Simulation summary

Calculations on RaPb3O4 (P-62c, No. 190) with Boltzmann equation in r2SCAN yield an off-diagonal fraction κ_OD/κ_L at 300 K (BTE, r2SCAN) of 15.63 %, a lattice thermal conductivity anisotropy ratio κ_max/κ_min at 300 K (BTE, r2SCAN) of 3.34, a smallest principal value of the lattice thermal conductivity tensor at 300 K calculated with the r²SCAN functional of 0.73 W m⁻¹ K⁻¹, a r2SCAN Boltzmann-equation mean phonon linewidth relative to frequency at 300 K of 5.60 % and a r2SCAN BTE lattice thermal conductivity at 300 K, averaged over x, y and z of 1.30 W m⁻¹ K⁻¹.

Calculations on NaCrSi2O6 (C2/c) with r2SCAN+U yield a shear modulus of 80 GPa and a tensile modulus of 200 GPa.

In the lab, Ti2GeC (P63/mmc) shows a linear thermal expansion coefficient of 10.3 10⁻⁶/K (211 MAX phase, along a, high-temperature diffraction). Calculations on Ti2GeC MAX phase (P63/mmc, No. 194) with r2SCAN yield a fraction of the positive contribution to thermal expansion canceled by modes with negative Grüneisen parameters at 300 K (r2SCAN) of 0.00 % and a direction-averaged CLTE at 300 K (full QHA with r2SCAN) of 8.4 ppm/°C.

Calculations on LaMoO3 (Pnma, No. 62) with r2SCAN+U yield a volume per atom of 13.5 A^3/atom.